Simulation summary

Q: What does r2SCAN ΔSCF on r2SCAN+rVV10 geometries give for a C atom (bonded to 3 H and Al) of intact adsorbed AlMe on hydroxylated α-cristobalite SiO2(101) (single silanols, 4.9 OH/nm²) (adsorption density 0.61 nm⁻²) (remark: its lab check passed, but had no case like this)?
A: The core-level C 1s binding energy (from the vacuum level of the adsorbate-free surface, calibrated to one measured line) is 288.36 eV.

Q: What does PBEsol ΔSCF on r2SCAN+rVV10 geometries give for a C atom (in CH3In; bonded to 3 H and In) of reacted InMe3 (split into CH3In (on Ru) and 2 × CH3 (on Ru)) on bare (0001)-oriented ruthenium surface (adsorption density 0.99 nm⁻²) (remark: its lab check passed, but had no case like this; other products may be lower; the hole is probably overscreened in this small cell; a charge-transfer final state, so the main line may lie higher)?
A: The core-level C 1s binding energy (from the Fermi level, calibrated to one measured line) is 283.83 eV.